Calculated properties

RPBE//r2SCAN+rVV10 predicts that the etch step (*O)2SiF2 + HF(g) + HF(g) → (*O)SiF3 + *OH + HF(g) (HF breaking the Si-O back bond, with a second HF as the proton's relay; once the site has reacted with 1 HF) on amorphous SiO2 surface bearing 1.4 free OH groups per square nanometer (Si site with initial bond lengths Si-F 1.58, 1.58 Å and Si-O 1.59, 1.61 Å, breaking the 1.59 Å bond, 1.45 nm² cell) (remark: r2SCAN+rVV10 missed its lab check on barriers; one patch of a glass that a learned potential made; one site of one small amorphous model; other bonds change too; the surface is metastable, as it has a lower form) has an E_act (adsorbed reactants → TS) of 1.45 eV and a ΔETS vs. isolated reactants of 1.12 eV.
RPBE//r2SCAN+rVV10 predicts that the reaction H2S(g) → SH* + H* (dissociative adsorption; SH goes to the Ga atom and H to the As atom) at two bonded surface atoms (bare Ga and bare As) on clean GaAs(111)A-(2×2) surface (1.66 nm² surface cell) (remark: r2SCAN+rVV10 missed its lab check on barriers) has a barrier height referenced to the adsorbed state of 0.71 eV, an energy of the transition state above the separated reactants of 0.70 eV and a backward reaction barrier of 0.84 eV.
RPBE//r2SCAN+rVV10 predicts that the reaction O-H* + SiMe3(OEt) → O-SiMe3* + EtOH (first ligand exchange) on hydroxylated monoclinic HfO2(-111) surface with terminal and bridging OH densities of 2.3 and 2.3 nm⁻², respectively (1.31 nm² surface cell) (remark: r2SCAN+rVV10 missed its lab check on barriers; a higher saddle may lie on the way; other bonds change too) has an activation barrier, largest rise from a minimum to a saddle of 0.90 eV.
HSE06-D3(BJ)//r2SCAN+rVV10 predicts that the reaction O-In(acac)2* + H2O → O-In(OH)(acac)* + Hacac (co-reactant's ligand exchange; following O-H* + In(acac)3 → O-In(acac)2* + Hacac; the grafted In is bonded to one O and one OH of the surface) on hydroxylated bixbyite In2O3(111), OH_br density = 3.4 nm⁻² (br = bridging) (1.78 nm² surface cell) (remark: r2SCAN+rVV10 missed its lab check on barriers; a higher saddle may lie on the way; a lower path may exist; the barrier may be largely the molecule's release from another site) has a barrier height referenced to the adsorbed state of 1.38 eV, an energy of the transition state above the separated reactants of 0.18 eV, a reverse reaction barrier relative to the adsorbed product state of 0.35 eV and an energetic span of the reaction path, desorption included (largest rise from any state to a later one) of 2.48 eV.
HSE06-D3(BJ)//r2SCAN+rVV10 predicts that the reaction Si3H8(g) → Si2H5* + SiH3* (dissociative adsorption; Si2H5 goes to the Ge rest atom and SiH3 to the Ge adatom) at an adatom and the nearest rest atom (bare Ge and bare Ge) on clean Ge(111)-2×2 with adatoms (1.66 nm² cell) (remark: r2SCAN+rVV10 missed its lab check on barriers) has a barrier height referenced to the adsorbed state of 0.73 eV, an energy of the transition state above the separated reactants of 0.03 eV, a backward reaction barrier of 1.77 eV and an energetic span δE, max(Ej − Ei) with state j after state i of 0.73 eV.
rev-vdW-DF2//r2SCAN+rVV10 predicts that the reaction F* + H* → HF(g) (recombinative desorption) at an adatom and the nearest rest atom (Ge-F and Sn-H) on Ge(111)-2×2 adatom surface, otherwise clean (1.66 nm² surface cell) (remark: r2SCAN+rVV10 missed its lab check on barriers) has a barrier height of 0.94 eV and a reverse reaction barrier relative to the adsorbed product state of 0.68 eV.
ωB97M-V//r2SCAN+rVV10 gives the reaction Te (adatom) + P (top layer) → Te (top layer) + P (adatom) (an adatom's exchange into the top layer) on clean GaP(110) (1.25 nm² cell) (remark: not checked against measurements) a barrier height of 1.20 eV and a backward reaction barrier of 0.51 eV.
rev-vdW-DF2//r2SCAN+rVV10 gives the etch step SOCl2(g) → 2 Cl (each on 1 In) + SO (on 1 In and 1 P) (SOCl2 breaking its S-Cl bond) on bare InP(110) (1.47 nm² cell) (remark: not checked against measurements; a lower path may exist) an E(TS) − E(adsorbed state) of 0.00 eV, a ΔETS (relative to the separated reactants) of -0.52 eV, a backward reaction barrier of 1.63 eV and a highest overall barrier between any state and a later state on the energy profile of 0.00 eV.
rev-vdW-DF2//r2SCAN+rVV10 predicts that the etch step (*N)Si(OH)3 + H2O(g) → *NH + Si(OH)4(g) (H2O breaking the last Si-N back bond; once the site has reacted with 2 H2O) on amorphous Si3N4 with NH2 and NH surface densities of 4.3 and 4.3 nm⁻² (at the Si atom initially coordinated to three O at 1.63, 1.64 and 1.64 Å and one N at 1.71 Å, breaking the 1.71 Å bond, 1.16 nm² supercell) (remark: r2SCAN+rVV10 missed its lab check on barriers; its edge-sharing tetrahedra may be unusually reactive; one patch of a glass that a learned potential made; one site of one small amorphous model; the surface is metastable, as it has a lower form) has an E_act (adsorbed reactants → TS) of 1.53 eV, a ΔETS vs. isolated reactants of 0.94 eV and an activation energy of the reverse reaction starting from the adsorbed products of 0.99 eV.
RPBE//r2SCAN+rVV10 predicts that the etch step (*Ge)(*Si)GeCl2 → the surface without it + GeCl2(g) (GeCl2 leaving; once the site has reacted with 1 HCl) on Cl/Si0.5Ge0.5(100)-(2×1) at a coverage of one Cl on each dimer atom (at the Ge that starts bonded to Cl at 2.17, Cl at 2.18, Si at 2.41 and Ge at 2.45 Å, whose 2.41 Å bond breaks, whose 2.45 Å bond breaks, 1.22 nm² cell) (remark: r2SCAN+rVV10 missed its lab check on barriers; includes the strain of a crowded layer; one random arrangement of the alloy) has a ΔE‡ of 1.13 eV, a ΔE‡_rev (from an intermediate) of 0.73 eV and an overall reaction barrier, taken as the greatest climb from any state to a later one on the energy profile including desorption of 1.13 eV.
RPBE//r2SCAN+rVV10 gives the etch step PF3(g) → F (on 1 Al) + PF2 (on 1 Al and 1 O), with the surface's Al-O parted (PF3 breaking its P-F bond) on bare α-Al2O3(0001) slab (1.37 nm² surface cell) (remark: not checked against measurements) an E_act (adsorbed reactants → TS) of 0.42 eV, a ΔETS vs. isolated reactants of 0.34 eV and a ΔE‡_rev of 1.59 eV.
rev-vdW-DF2//r2SCAN+rVV10 gives the reaction Si-H* + P(NMe2)3 → Si-P(NMe2)2* + HNMe2 (ligand exchange on a hydrogen-ended surface) on Si(100)-(2×1):H (one H per dimer atom) (1.18 nm² supercell) (remark: not checked against measurements) an E_act (adsorbed reactants → TS) of 0.96 eV, a ΔETS (vs. separated reactants) of 0.43 eV and an overall barrier for reaction and desorption, taken as the largest uphill energy difference from any earlier to any later state of 0.96 eV.
ωB97M-V//r2SCAN+rVV10 gives the ligand transfer F* + PCl3 → Cl* + PFCl2, which hands Cl to a top Ga atom (originally bonded to 3 F and 2 O) on fluorinated β-Ga2O3(010) with 11.6 F/nm² (1.37 nm² surface cell) (remark: r2SCAN+rVV10 missed its lab check on barriers; the surface is metastable, as it has a lower form) an E(TS) − E(adsorbed state) of 0.71 eV, a ΔETS (relative to the separated reactants) of -0.11 eV and an activation energy of the reverse reaction, measured from the adsorbed products of 1.09 eV.
r2SCAN+rVV10 gives the reaction AsH3(g) → AsH2* + H* (dissociative adsorption) at the two atoms of one dimer (bare As and bare As) on clean AlAs(001)-c(4×4)β (the dimer is the middle one of its block, 1.28 nm² cell) (remark: this method missed its lab check on barriers) an E_act (adsorbed reactants → TS) of 1.63 eV, a ΔETS (vs. separated reactants) of 1.36 eV and an overall barrier height, max(Ej − Ei) over all states i and later states j of 1.63 eV.
r2SCAN+rVV10 predicts that the reaction O-Zr(OtBu)3* + H2O → O-Zr(OH)(OtBu)2* + tBuOH (co-reactant's ligand exchange; following O-H* + Zr(OtBu)4 → O-Zr(OtBu)3* + tBuOH; the grafted Zr is bonded to two O of the surface) on hydroxylated monoclinic ZrO2(-111), with 4.5 bridging OH per nm² (1.33 nm² supercell) (remark: this method missed its lab check on barriers; a higher saddle may lie on the way; the barrier may be largely the molecule's release from another site) has an E_act (adsorbed reactants → TS) of 1.05 eV, a ΔETS (vs. separated reactants) of -0.21 eV, a reverse barrier height measured from the adsorbed product state of 0.52 eV and an overall barrier for reaction and desorption, taken as the largest uphill energy difference from any earlier to any later state of 1.12 eV.
rev-vdW-DF2//r2SCAN+rVV10 gives the reaction Cl* + H* → HCl(g) (recombinative desorption) at the two atoms of one dimer (Si-Cl and Si-H) on otherwise H-covered cubic SiC(001)-2×1 (3C polytype) (1.52 nm² surface cell) (remark: r2SCAN+rVV10 missed its lab check on barriers; no saddle was found) a barrier height of 3.63 eV.